* a-InGaZnO (atomic ratio In:Ga:Zn:O = 14.3:14.3:14.3:57.1), iridium substituting for indium (IrIn), site-to-site average: HSE06 (remark: this method failed its lab check; a learned potential made the glass; often metastable) transition level ε(0/−1) measured from the VBM 3.40 eV, transition level ε(0/−1) measured down from the CBM -0.73 eV, transition level ε(−1/−2) measured from the VBM 3.46 eV, transition level ε(−1/−2) measured down from the CBM -0.79 eV, transition level ε(0/−2) measured from the VBM 3.43 eV, transition level ε(0/−2) measured down from the CBM -0.76 eV